At the r²SCAN level, the neutral O vacancy in Sr₂IrO₄ (distrontium iridium tetroxide) (space group I4₁/acd, no. 142) (O-rich) shows an E_f of 3.19 eV.
At the r²SCAN level, a neutral O vacancy in Y2IrO6 (space group P21/c) (O-rich) shows an E_f of 2.50 eV.
According to r²SCAN, the neutral Ba vacancy in BaAg₃Ga₂ (space group P6/mmm, no. 191) (Ba-rich) has an E_f of 1.99 eV.
According to r2SCAN+rVV10, the neutral Se vacancy in In₅As₃Se₃ (space group Cm, no. 8) (Se-rich) has an E_f of 2.46 eV.
At the HSE06+D3 level, the neutral Se vacancy in BiAlSe₃ (space group Ama2, no. 40) (Se-rich) shows an E_f of 2.76 eV.
At the r²SCAN level, a neutral Cu vacancy in CuHg2InSe4 (space group I-42m) (Cu-rich) shows an E_f of 0.70 eV.
According to r²SCAN, the neutral Zn vacancy in α-BaZn₂As₂ (Zn-rich) has an E_f of 1.16 eV.
According to PBEsol, a neutral In vacancy in Ti2InN (space group P63/mmc) (In-rich) has an E_f of 1.78 eV.